Formula	System	Theory	Remark	Electronic reaction energy [eV]	Reaction free energy with each gas at 1 bar (200 °C) [eV]	Reaction free energy with each gas at 1 bar (300 °C) [eV]	Reaction free energy with each gas at 1 bar (400 °C) [eV]
the reaction Co(iPr-amd)2(g) + Si2Cl6(g) → CoSi2(s) + 6 C2H4(g) + 4 HCN(g) + 6 HCl(g)	iPr-amd: N,N'-diisopropylacetamidinate	rev-vdW-DF2	this method missed its lab check, putting depositions too far uphill	14.66	2.83	0.69	-1.45
gas-to-solid reaction forming one W(s) from WCl5(g) and 5/2 H2O(g), with 5/4 O2(g) and 5 HCl(g) as by-products	-	r2SCAN+rVV10//rev-vdW-DF2	this method missed its lab check, putting depositions too far uphill	6.97	4.87	4.54	4.20
reaction Ir(CH2CHCH2)3(g) → Ir(s) + 2 CH2CCH2(g) + 3/2 C2H2(g) + 2 H2(g)	-	RPBE//rev-vdW-DF2	this method missed its lab check, putting depositions too far uphill	4.74	0.73	0.03	-0.66
reaction 5 Ti(CH3)2Cp2(g) + 13 SiCl4(g) + 36 H2(g) → Ti5Si3(s) + 10 cyclo[CH(SiH3)CHCHCHCH](g) + 5 C2H4(g) + 52 HCl(g)	-	optB88-vdW//rev-vdW-DF2	this method missed its lab check, putting depositions too far uphill	50.89	37.48	34.78	32.14
reaction 1/2 [RuCl2(CO)3]2(g) + 2/3 AlH3(N(CH3)3)(g) → Ru(s) + 2/3 AlCl3(g) + 2/3 N(CH3)3(g) + 3 CO(g) + H2(g)	-	optB88-vdW//rev-vdW-DF2	this method missed its lab check, putting depositions too far uphill	1.23	-1.84	-2.43	-3.01
reaction 1/3 [CuCl]3(g) + 1/4 Si2H6(g) → Cu(s) + 1/2 SiCl2(g) + 3/4 H2(g)	-	optB88-vdW//rev-vdW-DF2	this method missed its lab check, putting depositions too far uphill	-0.33	-0.72	-0.79	-0.87
reaction Pt(CH3)2(cod)(g) + 6 H2(g) → Pt(s) + 5/2 C2H4(g) + 5 CH4(g)	cod: 1,5-cyclooctadiene	rev-vdW-DF2	this method missed its lab check, putting depositions too far uphill	-4.03	-4.46	-4.69	-4.89
reaction Sc(Me-amd)3(g) + 1/2 Si2H6(g) → ScSi(s) + 3 C2H4(g) + 6 HCN(g) + 6 H2(g)	Me-amd: N,N'-dimethylacetamidinate	r2SCAN+rVV10//rev-vdW-DF2	this method missed its lab check, putting depositions too far uphill	15.76	4.98	3.10	1.20
reaction Mo(N(CH3)2)4(g) + 2 CH3CH2I(g) → Mo(s) + HN(CH3)2(g) + 2 CH2CHI(g) + 2 C2H6(g) + 2 CH2NH(g) + NH3(g)	-	RPBE//rev-vdW-DF2	this method missed its lab check, putting depositions too far uphill	0.98	-3.04	-3.81	-4.57
reaction 2 NiCp(NO)(g) + 5/2 [AlH(CH3)2]2(g) → Ni2Al3(s) + 2 AlCp(g) + 2 CO(g) + 3/2 H2(g) + N2(g) + 8 CH4(g)	-	optB88-vdW//rev-vdW-DF2	this method missed its lab check, putting depositions too far uphill	-5.63	-11.30	-12.44	-13.55
reaction Ni(CH2CHCH2)Cp(g) + 5 AlH3(N(CH3)3)(g) → NiAl3(s) + AlH2Cp(g) + AlH2(CH2CHCH2)(g) + 5 N(CH3)3(g) + 11/2 H2(g)	-	r2SCAN+rVV10//rev-vdW-DF2	this method missed its lab check, putting depositions too far uphill	-0.45	-4.74	-5.56	-6.38
Rh(CH2CHCH2)3(g) + 3/4 (CH3)3CNH2(g) = Rh(s) + 45/16 CH3C(CH2)CH3(g) + 3/4 HCN(g)	-	optB88-vdW//rev-vdW-DF2	this method missed its lab check, putting depositions too far uphill	-0.80	-2.48	-2.80	-3.12
reaction Ta((CH3)3CN)(N(CH3)2)3(g) + 3 [Al(CH3)2Cl]2(g) → Al3Ta(s) + 3 Al(CH3)Cl2(g) + CH3C(CH2)CH3(g) + 3 CH3NCH2(g) + 5/4 C2H4(g) + HCN(g) + 3/2 H2(g) + 11/2 CH4(g)	-	RPBE//rev-vdW-DF2	this method missed its lab check, putting depositions too far uphill	5.74	-3.02	-4.66	-6.27
reaction 22/5 Ti5Si3(s) + Si2Cl6(g) → 19/5 Ti5Si4(s) + 3 TiCl2(s)	-	rev-vdW-DF2	not checked against measurements	-6.11	-4.59	-4.29	-3.99
the reaction 2 Co(acac)2(g) + 7 SiCl4(g) → Co2Si(s) + 6 SiCl2(g) + 6 C2H2(g) + 8 CO(g) + 16 HCl(g)	acac: acetylacetonate	rev-vdW-DF2	this method missed its lab check, putting depositions too far uphill	45.63	22.23	17.98	13.74
the reaction MoH2Cp2(g) + 7/2 N2H4(g) → MoN(s) + 2 C2H2(g) + 6 HCN(g) + 8 H2(g)	-	RPBE//rev-vdW-DF2	this method missed its lab check, putting depositions too far uphill	8.47	-1.54	-3.18	-4.84
the reaction RhH(PF3)4(g) + Al(N(CH3)2)3(g) → RhAl(s) + HN(CH3)2(g) + 4 PF3(g) + 2 CH3NCH2(g) + H2(g)	-	r2SCAN+rVV10//rev-vdW-DF2	this method missed its lab check, putting depositions too far uphill	3.84	-1.09	-2.01	-2.91
reaction Ni(iPr-dad)2(g) + SiH3Cl(g) → NiSi(s) + 2 iPr-dad(g) + H2(g) + HCl(g)	iPr-dad: 1,4-diisopropyl-1,4-diazabutadiene	rev-vdW-DF2	this method missed its lab check, putting depositions too far uphill	0.38	-1.30	-1.62	-1.94
reaction TiF4(g) + N2H4(g) → TiN(s) + 1/2 N2(g) + 4 HF(g)	-	r2SCAN+rVV10//rev-vdW-DF2	this method missed its lab check, putting depositions too far uphill	1.81	0.12	-0.18	-0.49
reaction Ni2Al3(s) + NiCp2(g) → 3 NiAl(s) + 15/2 C(s) + 5/2 CH4(g)	-	RPBE//rev-vdW-DF2	this method missed its lab check, putting depositions too far uphill	-5.18	-5.90	-6.04	-6.17
reaction NiCp(NO)(g) + 11/2 O2(g) → Ni(s) + 5 CO2(g) + 3/2 H2(g) + NO(g) + H2O(g)	-	optB88-vdW//rev-vdW-DF2	this method missed its lab check, putting depositions too far uphill	-21.90	-23.14	-23.37	-23.60
conversion of MoO2Br2(g) and 8/3 SiH3CH3(g) into MoSi2(s), 2/3 SiBr3CH3(g), 2 CO(g) and 7 H2(g)	-	r2SCAN+rVV10//rev-vdW-DF2	this method missed its lab check, putting depositions too far uphill	2.51	-1.40	-2.05	-2.72
conversion of 5 gaseous Mo(C6H6)2 and 3 gaseous SiH4 into solid Mo5Si3, 10 gaseous C6H6 and 6 gaseous H2	-	RPBE//rev-vdW-DF2	this method missed its lab check, putting depositions too far uphill	-12.23	-17.61	-18.70	-19.79
reaction Ti(CH3)2Cp2(g) + 6 SiH2I2(g) → TiSi2(s) + 6 C2H4(g) + 4 SiI2(g) + 4 HI(g)	-	optB88-vdW//rev-vdW-DF2	this method missed its lab check, putting depositions too far uphill	8.62	3.50	2.43	1.38
reaction 2 HfSi(s) + SiH2Cl2(g) → 3/2 HfSi2(s) + 1/2 HfCl4(g) + H2(g)	-	optB88-vdW//rev-vdW-DF2	this method missed its lab check, putting depositions too far uphill	-0.70	-0.97	-1.02	-1.07
the reaction TaCl5(g) + H2(g) + NH3(g) → TaN(s) + 5 HCl(g)	-	r2SCAN+rVV10//rev-vdW-DF2	this method missed its lab check, putting depositions too far uphill	2.31	0.87	0.63	0.39
reaction TiCpCl3(g) + 15 AlH(CH3)2(g) → Al3Ti(s) + AlCp(g) + 10 Al(CH3)3(g) + AlCl3(g) + 15/2 H2(g)	-	RPBE//rev-vdW-DF2	this method missed its lab check, putting depositions too far uphill	-5.51	-5.86	-5.98	-6.10
reaction Sc(Me-amd)Cp2(g) + 25/4 [AlH(CH3)2]2(g) → Al3Sc(s) + 2 AlCp(g) + 15/2 Al(CH3)3(g) + C2H4(g) + 2 HCN(g) + 13/2 H2(g) + 5/2 CH4(g)	Me-amd: N,N'-dimethylacetamidinate	RPBE//rev-vdW-DF2	this method missed its lab check, putting depositions too far uphill	8.03	-2.27	-4.21	-6.15
the reaction 3 TaSi2(s) + TaH3Cp2(g) → 6 SiC(s) + 4 TaC(s) + 13/2 H2(g)	-	optB88-vdW//rev-vdW-DF2	this method missed its lab check, putting depositions too far uphill	-6.39	-10.35	-10.92	-11.50
the reaction 2 MoI4(g) + (CH3)2NNH2(g) → Mo2N(s) + CH3NCH2(g) + 3/2 H2(g) + 4 I2(g)	-	optB88-vdW//rev-vdW-DF2	this method missed its lab check, putting depositions too far uphill	1.68	-0.68	-1.07	-1.46
reaction HfCpCl3(g) + SiH3N(CH3)2(g) → HfSi(s) + CpH(g) + CH3NCH2(g) + 3 HCl(g)	-	RPBE//rev-vdW-DF2	this method missed its lab check, putting depositions too far uphill	4.86	2.82	2.43	2.05
reaction 1/3 Al(CH3)3(g) + CoCl2(g) → Co(s) + 1/3 AlCl3(g) + CH3Cl(g)	-	RPBE//rev-vdW-DF2	this method missed its lab check, putting depositions too far uphill	-1.66	-1.35	-1.30	-1.24